According to DFT-r2SCAN, an In atom (bonded to 6 O; 3.67 Å from the defect) at interstitial H (charge -1; as H on metal; nearest metals In at 1.9 Å, Zn at 2.1 Å, Ga at 2.1 Å, Zn at 2.3 Å and In at 3.1 Å) in InGaZnO₄ in the amorphous phase (remark: not checked against measurements; a learned potential made the glass; usually not the lowest form at this charge; without the cell's charged background, about 0.2 eV higher per unit of positive charge; with the core hole its sign may differ) has an initial-state In 1s binding-energy shift (relative to its element's mean in the defect-free film) of -0.22 eV and an initial-state In 1s binding-energy shift (relative to the same atom without the defect) of -0.09 eV.
According to PBEsol ΔSCF on r2SCAN+rVV10 geometries, a surface Al atom (bonded to 3 O; level with the surface's top heavy atom; one of 7 alike) of bare α-Al2O3(0001) has a core-level Al 2p3/2 binding-energy shift (relative to the substrate's own line) of 0.44 eV.
At the rev-vdW-DF2 level, an adlayer of acac on Ni/Si-terminated NiSi(010) (axes b < a < c) (1.16 nm² cell, acac: acetylacetonate) (remark: not checked against measurements) shows a mean formation energy per adsorbate (0.9 per nm², against CH4(g), H2O(g) and H2(g)) of 2.53 eV, a mean formation energy per adsorbate (1.7 per nm², against CH4(g), H2O(g) and H2(g)) of 2.65 eV, a mean formation energy per adsorbate (2.6 per nm², against CH4(g), H2O(g) and H2(g)) of 3.28 eV, a mean formation energy per adsorbate (3.5 per nm², against CH4(g), H2O(g) and H2(g)) of 3.89 eV and a mean formation energy per adsorbate (4.3 per nm², against CH4(g), H2O(g) and H2(g)) of 4.28 eV.
According to DFT-HSE06, the (B(Si)–Feᵢ) defect complex in elemental silicon (charge +1, spin 2, about Cs symmetry, nucleus: Si with 4 Si at 2.36 to 2.40 Å and 1 Fe at 2.87 Å, 2.87 Å from the atom with the most spin, mean of 2 alike) (remark: the isotropic part lacks core polarization) has a principal ²⁹Si hyperfine value (smallest in size) of -5.35 MHz, a principal ²⁹Si hyperfine value (middle in size) of -5.50 MHz and a principal ²⁹Si hyperfine value (largest in size) of -7.25 MHz.
According to r2SCAN + T-matrix and Boltzmann transport, C on Ga's site in zinc-blende GaP (F-43m) (charge +1, no free-carrier scattering, 1e20 defects/cm³) (remark: this method missed its lab check on dopants that give free carriers; the defect's scattering is probably a little low) has a lattice thermal conductivity at 300 K (free paths limited by boundaries to 20 nm) of 6.38 W/(m K), a lattice thermal conductivity at 300 K (free paths limited by boundaries to 100 nm) of 14.7 W/(m K) and a lattice thermal conductivity at 300 K (free paths limited by boundaries to 1000 nm) of 33.2 W/(m K).
According to PBEsol + non-self-consistent spin-orbit coupling on rescaled r2SCAN geometries, an unsupported (112̄0) film with a thickness of 0.68 nm, made of elemental ruthenium (P6₃/mmc, #194) (5 atomic layers) (remark: functionals differ widely on its moments) has a density of states at the Fermi level of 1.43 states/(eV atom).
According to transition-state theory on rev-vdW-DF2//r2SCAN+rVV10, dicarbonyl(methylcyclopentadienyl)(nitrosyl)molybdenum adsorbed on a full inhibitor layer of bis(dimethylamino)dimethylsilane (bound by SiMe2(NMe2)2 → SiC6H17N2* + ½ H2; 2.0 per nm²), less one molecule per cell, on bare (110) face of molybdenum (1.54 nm² cell) (remark: not checked against measurements; the adsorbed molecule has taken so much charge that it has all but reacted; with estimated vibrations) has a Arrhenius activation energy of molecular desorption (250 °C) of 6.08 eV, a log10 of the rate constant of molecular desorption in s⁻¹ (150 °C) of -51.1, a log10 of the rate constant of molecular desorption in s⁻¹ (250 °C) of -37.2 and a log10 of the rate constant of molecular desorption in s⁻¹ (350 °C) of -27.8.
At the DFT-r2SCAN level, a 3C-SiC crystal (F-43m) with 3.0×10²¹ tin atoms per cubic centimeter incorporated on 6.25% of its carbon sites (periodic array of neutral dopants, at the undoped r2SCAN lattice, site symmetry -43m) (remark: not checked against measurements) shows a mean nearest-neighbor distance of Sn of 2.270 Å, a displacement of Sn from the lattice site of 0.00 Å and a mean nearest-neighbor distance of the replaced atom in the undoped host of 1.887 Å.
At the HSE06 ΔSCF on r2SCAN geometries level, the (Ge(Si)–V(C)) defect complex in 4H-carborundum (4H polytype, charge +2, on the C site with 4 Si at 1.89 Å and the Si site with 4 C at 1.89 to 1.90 Å, atom: Ge with 3 C at 1.95 to 1.96 Å, part of the defect) (remark: such values missed their lab check) shows a core-level Ge 2p binding-energy shift (relative to Ge on Si's site at charge 0) of 0.90 eV.
According to DD-PBE0 on HSE06 geometries, C(Al) in aluminium nitride (charge -2, spin 1/2, about Cs symmetry, nucleus: Al with 4 N at 1.83 to 1.91 Å, 4.39 Å from the atom with the most spin) (remark: this charge is never the stable one) has a quadrupole coupling eQVzz/h of ²⁷Al of 3.43 MHz and a net spin on the atom (in its Voronoi cell) of 0.003 electrons.
According to DFT-r2SCAN, dissolved Co in Cu (Fm-3m) (remark: this method missed its lab check on differences between solutes) has an equilibrium activation energy of diffusion by vacancies, from its most stable site of 1.98 eV.
At the LAK level, L12 NbRu₃ (r2SCAN structure) shows a mean Fermi velocity of 6.49 ×10⁵ m/s.
According to r2SCAN+rVV10, a single Pt adatom on two layers of pseudomorphic Pt on Ir(111) (remark: this method missed its lab check on metal adatoms; the added element's arrangement is assumed) has an adsorption energy from the free atom (negative if bound) of -4.478 eV.
At the HSE06 on r2SCAN geometries level, a Ga atom (neighbours O at 1.86, 1.89 and 1.90 Å; nearest metal Ga at 2.65 Å; 1.73 Å from the defect) at an O vacancy holding one H (charge 0; as H on metal; the missing O was bonded to 1 In, 2 Ga and 1 Zn; nearest metals Ga at 1.7 Å, Ga at 1.9 Å, Zn at 1.9 Å, In at 2.6 Å and Ga at 3.2 Å) in non-crystalline In–Ga–Zn oxide with [In]:[Ga]:[Zn] = 1:3:6 (remark: a learned potential made the glass; this form is never the stable one in HSE06) shows a net s spin on the atom (in its PAW sphere) of 0.070 electrons, a net p spin on the atom (in its PAW sphere) of 0.071 electrons and a net d spin on the atom (in its PAW sphere) of 0.013 electrons.
At the detailed balance with unit sticking on optB88-vdW//rev-vdW-DF2 level, AlCl₂I adsorbed on an aluminum-terminated γ-TiAl(110) slab (remark: the same calculation in rev-vdW-DF2 missed its lab check on binding energies; some starts fell apart, so it may be short-lived) shows a log10 of the desorption rate constant in s⁻¹ (200 °C) of -4.2, a log10 of the desorption rate constant in s⁻¹ (300 °C) of -0.5 and a log10 of the desorption rate constant in s⁻¹ (400 °C) of 2.1.
According to PBEsol ΔSCF on r2SCAN+rVV10 geometries, a Cl atom (in ClSi; bonded to Si) of reacted Si2Cl6 (split into ClSi (on W), Cl2Si (on W) and 3 × Cl (on W)) on bare W(110) (coverage 0.88 per nm²) (remark: its lab check passed, but had no case like this; other products may be lower) has a core-level Cl 2p3/2 binding energy (from the Fermi level, calibrated to one measured line) of 199.04 eV.
According to PBEsol on HSE06 geometries, the (V(O)–V(Si)) defect complex in hafnium(IV) silicate (I4₁/amd, #141) (charge -1, spin 1/2, about C1 symmetry, nucleus: O with 2 Hf at 2.05 to 2.13 Å and 1 O at 2.22 Å, with the most spin) (remark: this charge is never the stable one) has an isotropic ¹⁷O hyperfine coupling a of -44.0 MHz, an axial ¹⁷O hyperfine coupling b (A∥ = a + 2b) of -111 MHz, a quadrupole coupling eQVzz/h of ¹⁷O of -12.1 MHz and a net spin on the atom (in its Voronoi cell) of 0.747 electrons.
According to scalar-relativistic ωB97M-V, the isolated neutral Na–Fe diatomic system (lowest electronic state found, head-on collision, by centre-of-mass energy) (remark: not checked against measurements) has a distance of closest approach (at 1 eV) of 1.927 Å, a distance of closest approach (at 3 eV) of 1.681 Å, a distance of closest approach (at 10 eV) of 1.383 Å, a distance of closest approach (at 30 eV) of 1.121 Å, a distance of closest approach (at 100 eV) of 0.856 Å and a distance of closest approach (at 300 eV) of 0.615 Å.
According to CCSD(T)//ωB97X-D3(BJ), the gas-phase dissociative ionization e⁻ + SiCl2(PMe3) → SiCl2⁺ + PMe3 + 2 e⁻ (remark: not checked against measurements) has a thermochemical threshold energy at 0 K of 10.68 eV.
According to HSE06 on r2SCAN geometries, an In atom (neighbours O at 2.09, 2.12, 2.21, 2.23 and 2.26 Å; H at 2.04 Å; nearest metal Ga at 3.01 Å; 2.04 Å from the defect) at interstitial H (charge 0; as H on metal; nearest metals Zn at 1.8 Å, In at 2.0 Å, Zn at 3.1 Å, In at 3.1 Å and Zn at 3.1 Å) in amorphous In-Ga-Zn oxide (In:Ga:Zn = 4:2:3) (remark: a learned potential made the glass; the structure isn't a minimum in HSE06; this method's Ga and In couplings were 30 to 70% too small in two measured radicals; the isotropic part lacks core polarization; this form is never the stable one in HSE06) has an isotropic ¹¹⁵In hyperfine coupling of -84.0 MHz, a principal ¹¹⁵In hyperfine value (smallest in size) of -25.0 MHz, a principal ¹¹⁵In hyperfine value (middle in size) of -111 MHz and a principal ¹¹⁵In hyperfine value (largest in size) of -115 MHz.
At the ωB97M-V//PBE0-D3(BJ) level, the gas-phase reaction [AlFCl2]2 → 2 AlFCl2 shows a dissociation enthalpy at 298 K of 189.1 kJ/mol, a Gibbs energy of reaction at 298 K and 1 bar of 131 kJ/mol, a Gibbs energy of reaction at 500 K and 1 bar of 90 kJ/mol and a Gibbs energy of reaction at 700 K and 1 bar of 50 kJ/mol.
At the r2SCAN+rVV10 level, the reaction Si-O + HF → Si-F + H-O of one molecule with one Si-O bond in SiO₂ glass (at one 1.62 Å bond picked as typical, with the attacked Si bonded to 4 O, and the leaving O to 2 Si at an angle of 128° to the bond) (remark: barely checked against measurements; a learned potential made the glass; probably about 0.2 eV too low, to judge by coupled cluster on molecules) shows a transition-state energy (relative to the free gas and the empty glass) of 0.86 eV and an activation barrier (from the molecule's lowest state beside the bond) of 1.26 eV.
According to r2SCAN+rVV10//rev-vdW-DF2, Al(EtCp) adsorbed on Al/Ni-terminated NiAl(110) (remark: the same calculation in rev-vdW-DF2 missed its lab check on binding energies) has a harmonic free energy of adsorption at 10 Pa (200 °C) of -1.67 eV, a harmonic free energy of adsorption at 10 Pa (300 °C) of -1.40 eV and a harmonic free energy of adsorption at 10 Pa (400 °C) of -1.12 eV.
At the r2SCAN on HSE06 geometries level, the (C(O)–F(O)) defect complex in monoclinic hafnium(IV) oxide (charge +2, spin 1/2, on the O site with 3 Hf at a mean 2.08 Å and the O site with 3 Hf at a mean 2.08 Å, about C1 symmetry, nucleus: Hf with 5 O at 2.09 to 2.16 Å, 1 C at 2.20 Å and 1 F at 2.25 Å, 2.2 Å from the atom with the most spin) shows a net spin on the atom (in its Voronoi cell) of 0.026 electrons.
At the r2SCAN+rVV10 level, the reaction Si-H + HCl → Si-Cl + H2 of one molecule with one Si-H bond in amorphous Si₄₀C₄₄H₆₀ (SiC:H, [H] = 42 at.%) (at one 1.49 Å bond picked for a low transition state, with the attacked Si bonded to 1 H and 3 C, and the leaving H to 1 Si, in the product) (remark: the glass is a bond-switching model) shows a Bader charge of the attacked Si of 2.79 e and a Bader charge of the molecule's Cl of -0.79 e.
At the r2SCAN ΔSCF level, an In atom (with a share of the trapped electrons; neighbours O at 2.08, 2.09, 2.14 and 2.14 Å; H at 1.98 Å; nearest metal Zn at 3.11 Å; 1.98 Å from the defect) at an O vacancy holding one H (charge -1; as H on metal; the missing O was bonded to 3 In and 1 Zn; nearest metals In at 1.7 Å, In at 2.1 Å, In at 2.5 Å, In at 2.7 Å and Zn at 3.7 Å) in amorphous In-Ga-Zn oxide (In:Ga:Zn = 3:1:2) (remark: not checked against measurements; a learned potential made the glass; it may ionize in a larger cell; metals trap two of the electrons, and in HSE06 such forms are almost never as stable as charge +1; without the cell's charged background, about 0.2 eV higher per unit of positive charge) shows a core-level In 3d binding-energy shift (relative to its element's mean in the defect-free film) of -0.42 eV.
According to r2SCAN-D4//ωB97X-D3(BJ), gaseous Ir(Me-amd)(CO)2 (name: dicarbonyl(N,N'-dimethylacetamidinato)iridium) (remark: not checked against measurements) has a vertical ionization energy of 7.38 eV, an adiabatic ionization energy of 7.18 eV, an adiabatic electron affinity of 0.33 eV and an anion vertical detachment energy of 1.03 eV.
At the DFT-PBEsol level, wurtzite AlN with Zr on 18.8% of the cation sites and compensating vacancies on 6.25% of the cation sites (stress-free, one quasi-random Al36Zr9N48 cell) (remark: the same calculation in r2SCAN+rVV10 missed its lab check) shows an optical permittivity perpendicular to c of 5.42 and an optical permittivity along c of 5.71.
According to transition-state theory on r2SCAN-D4//PBE0-D3(BJ), the gas-phase reaction Al(OEt)3 + H2S → Al(OEt)2(SH) + EtOH (remark: not checked against measurements; the saddle lies below the separated products; the reactants first form a complex; the barrier from the reactants' complex may be much higher) has a log10 of the rate per molecule in s⁻¹ under 100 Pa of the co-reactant (200 °C) of 6.1, a log10 of the rate per molecule in s⁻¹ under 100 Pa of the co-reactant (300 °C) of 5.4 and a log10 of the rate per molecule in s⁻¹ under 100 Pa of the co-reactant (400 °C) of 5.0.
At the ωB97M-V/SMD//B3LYP-D4 level, the aqueous cleavage of the In-O bond of In(OH)2(H2O)-OGa(OH)2(H2O) (a cluster model of an oxide of In, Ga, Zn or Sn, such as IGZO or ITO) by H3PO4 (3 further explicit waters, etchant at 1 mol/L, a path on which the metal first binds the new group) (remark: this method missed its lab check; includes the metal's uptake of water; the metal may hold too few waters; forms with a further bridge, which can be much lower, were left out) shows a Gibbs energy of the reactant complex relative to the separated reactants (25 °C) of -84.2 kJ/mol, a Gibbs energy of the first transition state relative to the separated reactants (In-O forms, 25 °C) of -49.5 kJ/mol, a Gibbs energy of the first intermediate relative to the separated reactants (with the bond whole and a new group other than water on the metal, 25 °C) of -67.4 kJ/mol, a Gibbs energy of the second transition state relative to the separated reactants (2 H transfers, 25 °C) of -62.0 kJ/mol, a Gibbs energy of the second intermediate relative to the separated reactants (with the bond whole and a new group other than water on the metal, 25 °C) of -93.9 kJ/mol and a Gibbs energy of the third transition state relative to the separated reactants (In-O breaks, 25 °C) of -45.2 kJ/mol.
According to rev-vdW-DF2, *MoCl₄ → *MoCl₃ + *Cl on t-MoSi₂(112) (tetragonal phase, Si-terminated) (remark: this method puts whole depositions too far uphill) has a reaction energy (each species adsorbed separately) of -2.12 eV.
At the r2SCAN+rVV10//rev-vdW-DF2 level, the reaction NH3* + Cl* → NH2* + HCl* on Si-terminated CoSi2(111) (remark: not checked against measurements) shows a reaction energy (each species adsorbed separately) of 0.90 eV.